Calculated properties

transition-state theory on rev-vdW-DF2//r2SCAN+rVV10 predicts that the etch step (*O)3Si(CF3) + HCl(g) → (*O)3SiCl + CHF3(g) (HCl replacing CF3) on α-cristobalite SiO2(101) surface with 4.9 single silanols/nm² (1.63 nm² slab model) (remark: r2SCAN+rVV10 missed its lab check on barriers) has a base-10 logarithm of the reaction rate in s⁻¹ per unoccupied site, starting from the gaseous reactant at 1 Torr and 25 °C of -35.3, a base-10 logarithm of the reaction rate in s⁻¹ per unoccupied site, starting from the gaseous reactant at 1 Torr and 250 °C of -18.8, a base-10 logarithm of the reaction rate in s⁻¹ per unoccupied site, starting from the gaseous reactant at 1 Torr and 600 °C of -10.0, a common logarithm of the rate coefficient in s⁻¹ for crossing the barrier from the adsorbed state at 25 °C of -29.3 and a common logarithm of the rate coefficient in s⁻¹ for crossing the barrier from the adsorbed state at 250 °C of -11.4.
transition-state theory on rev-vdW-DF2//r2SCAN+rVV10 gives the reaction AsH3(g) + H* → AsH2* + H2(g) (exchange with a surface group; the two bonds swap partners) at a surface Si atom at a step's edge on H-passivated Si(001)-(2×1) with nonrebonded SB step edges (lateral cell area of 4.73 nm²) (remark: not checked against measurements) a log₁₀ of the rate of crossing the barrier from the gas, per free site, in s⁻¹, at p = 1 Torr and T = 400 °C of -9.8, a log₁₀ of the rate of crossing the barrier from the gas, per free site, in s⁻¹, at p = 1 Torr and T = 600 °C of -6.8, a log₁₀ of the rate of crossing the barrier from the gas, per free site, in s⁻¹, at p = 1 Torr and T = 800 °C of -4.9, a log₁₀ of the rate of crossing the barrier from the gas, per free site, in s⁻¹, at p = 1 Torr and T = 1000 °C of -3.5 and a log10 of the rate coefficient in s⁻¹ for crossing the barrier out of the adsorbed state at 400 °C of -1.7.